Simulation summary

formula, method, remark, result
CuTe (2L), r²SCAN+rVV10, -, interlayer normal stiffness 46.2 GPa/nm; interlayer shear stiffness 20.6 GPa/nm; spacing between the closest atomic planes of the two layers 3.282 Å
CdAlCl4 (2L), r²SCAN+rVV10, this method failed a lab check: normal stiffness, interlayer normal stiffness 36.8 GPa/nm
TiSe3 (2L), r²SCAN+rVV10, -, interlayer normal stiffness 62.9 GPa/nm; interlayer shear stiffness 15.2 GPa/nm; spacing between the closest atomic planes of the two layers 3.189 Å
Nb3Br8 (2L), r²SCAN+rVV10, this method failed a lab check: normal stiffness, interlayer normal stiffness 48.5 GPa/nm